First-principles data

a-Hf0.5Zr0.5O2-coated a-SiO2, Zr atom (bonded to 6 O at 1.99 to 2.58 Å; 5.7 Å into the amorphous Hf0.5Zr0.5O2 from the interface) in a stack
functional: PBEsol ΔSCF on HSE06 geometries
remark: atoms' shifts narrowly missed their lab check; one small model of the interface
core-level Zr 3d binding-energy shift (relative to the mean line inside the amorphous Hf0.5Zr0.5O2): -0.05 eV
initial-state part of the Zr 3d shift (relative to the mean line inside the amorphous Hf0.5Zr0.5O2): -0.07 eV
final-state (screening) part of the Zr 3d shift (relative to the mean line inside the amorphous Hf0.5Zr0.5O2): 0.02 eV

monoclinic zirconium dioxide, Cl_O-H_i pair, charge 0, on the O site with 3 Zr at 2.05 to 2.16 Å, atom: Zr with 6 O at 2.05 to 2.35 Å, 1 H at 2.14 Å and 1 Cl at 2.77 Å, 2.1 Å from the defect
functional: HSE06 ΔSCF on r²SCAN geometries
remark: such values missed their lab check, which had only other elements
core-level Zr 3d binding-energy shift (relative to the perfect crystal): 0.17 eV